Simulation summary

When interstitial H near the interface of Al2O3 on As-terminated In0.5Ga0.5As(001) (5.0 Å into the amorphous Al2O3 from interface 1, the upper As-terminated (001) face of In0.5Ga0.5As against Al2O3, bonded to 1 O at charge +1, bonded to 2 Al at charge -1) is calculated with r²SCAN (remark: one site in one model; shallow levels aren't counted; its depth differs with its charge), the sole stable charge state within the In$_{0.5}$Ga$_{0.5}$As band gap is -1 e.